With HSE06+D3(BJ), we obtain for a near-interface oxygen interstitial in a-HfO2/ML-MoS2 (0.1 Å into the monolayer MoS2 from interface 2, bonded to 3 Hf at charge +2, bonded to 3 Hf at charge -2) (remark: one site in one model; the defect moves or rebonds away from this site) a total spin magnetisation in charge state 0 of 0.00 μB, a closest-neighbor bond length of the O atom, to Hf, charge state 0 of 2.090 Å and an IAO charge of the O atom, charge state 0 of -0.79 e.

Calculations on O vacancy near the amorphous La2O3/amorphous HfO2 interface (interface 1, depth 1.2 Å into a-La2O3, CN(Hf) = 1, CN(La) = 3) with HSE06 hybrid DFT (remark: one site in one model) yield a total spin magnetisation in charge state -1 of 1 μB, a d(La–La), shortest across the vacancy in the -1 charge state of 3.41 Å and a largest atomic Hirshfeld spin population, on Hf, charge state -1 of 0.18 μB.

Calculations on a near-interface oxygen interstitial in a-HfO2/ML-WS2 (0.1 Å into the monolayer WS2 from interface 1, bonded to 1 S at charge 0, bonded to 1 H + 1 Hf at charge -2) with HSE06+D3(BJ) (remark: one site in one model) yield a total spin magnetisation in charge state 0 of 0.00 μB, a closest-neighbor bond length of the O atom, to S, charge state 0 of 1.498 Å and an IAO charge of the O atom, charge state 0 of -0.89 e.

Calculations on a near-interface carbon interstitial in Al2O3/4H-SiC(0001) (d = 5.4 Å into 4H-SiC, interface 2, 4H-SiC (000-1) (C face)/Al2O3, q = +2: bonded to 1 C + 2 Si, q = -2: bonded to 4 Si) with HSE06 hybrid DFT (remark: one site in one model; its depth differs with its charge) yield a total spin magnetisation in charge state -1 of 1 μB, a minimum bond length at the C atom (C–C bond), charge state -1 of 1.415 Å, an IAO charge of the C atom, charge state -1 of -0.87 e and a largest atomic Hirshfeld spin population, on C, charge state -1 of 0.43 μB.

With HSE06 hybrid DFT, we obtain for a C dangling bond (backed by three C, a C on a Si site of the top layer) with Al in place of the C near the interface of SiO2 on the polar faces of 4H-SiC (model 4) (1.1 Å from the SiO2/4H-SiC(0001) Si-face interface (interface 1), on the 4H-SiC side) (remark: one site in one model) a total spin magnetisation in charge state 0 of 0.00 μB, a closest-neighbor bond length of the Al atom, to C, charge state 0 of 1.913 Å and an IAO charge of the Al atom, charge state 0 of 0.98 e.

With HSE06 hybrid DFT, we obtain for a vacant In site near the interface of Al2O3 with In-terminated InP(001) (1.2 Å deep in InP, measured from interface 1 (upper cation-terminated (001) face of InP against Al2O3), 2 O + 2 P neighbours) (remark: one site in one model; the defect moves or rebonds away from this site) a total spin magnetisation in charge state 0 of 1 μB, a shortest O-P distance across the vacancy in charge state 0 of 1.58 Å and a largest atomic Hirshfeld spin population, on In, charge state 0 of 0.37 μB.

Calculations on an O-vacancy–2H complex near the interface of a Si4O5N2 overlayer on Si(001) (in the silicon, 0.6 Å away from interface 2) with HSE06 hybrid DFT (remark: one site in one model) yield a total spin magnetisation in charge state +2 of 0.00 μB.

With HSE06 hybrid DFT, we obtain for V_O with added F near the a-La2O3/a-SiO2 interface (depth in a-La2O3 = 2.4 Å, relative to interface 1) (remark: one site in one model) a total spin magnetisation in charge state +1 of 0.00 μB, a closest-neighbor bond length of the F atom, to La, charge state +1 of 2.459 Å and an IAO charge of the F atom, charge state +1 of -0.58 e.